formula & symmetry & system & functional & result \\
\hline
AlAs$_{3}$GaIn & - & (10-10)-oriented film, approximately 7 Å thick, indexed in the unit cell of the ordered structure & LDA & electron affinity χ 4.15 eV \\
Nb$_{5}$S$_{2}$SeTe & Cm & - & PET-OMat-S (machine-learned potential) & v$_{t}$ (polycrystal) 2.932 km s⁻¹; Debye temperature Θ$_{D}$ from the average sound velocity 364.8 K \\